DFT results

rhombohedral AuPd4Te8 (space group No. 166), 197Au Mössbauer spectrum by r2SCAN+rVV10 => QS(Au) 0.22 mm/s, main component V_zz of the EFG tensor at Au 2.05 ×10²¹ V/m², electric field gradient asymmetry η at the gold nucleus 0.00
orthorhombic IrNi3 (space group No. 59), 193Ir Mössbauer spectrum by r2SCAN => QS(Ir) -0.20 mm/s, main component V_zz of the EFG tensor at Ir -1.22 ×10²¹ V/m², electric field gradient asymmetry η at the iridium nucleus 0.63
rhombohedral Al7Au3Sc (space group No. 167), 197Au Mössbauer spectrum by r2SCAN => QS(Au) -0.68 mm/s, main component V_zz of the EFG tensor at Au -6.32 ×10²¹ V/m², electric field gradient asymmetry η at the gold nucleus 0.33
Sc4Pt2Au (space group R-3m), 197Au Mössbauer spectrum by r2SCAN => QS(Au) 0.01 mm/s, main component V_zz of the EFG tensor at Au 0.104 ×10²¹ V/m², electric field gradient asymmetry η at the gold nucleus 0.00